amorphous InGaZnO4, O atom (bonded to 1 In, 1 Ga and 1 Zn; 3.99 Å from the defect) at interstitial H (charge +1; as a hydroxyl; nearest metals Zn at 2.3 Å, Zn at 2.5 Å, In at 2.5 Å, In at 2.6 Å and In at 2.8 Å) by r2SCAN meta-GGA (remark: such values missed their lab check; a learned potential made the glass) → ¹⁷O quadrupolar coupling constant C_Q 4.49 MHz, electric field gradient asymmetry parameter 0.85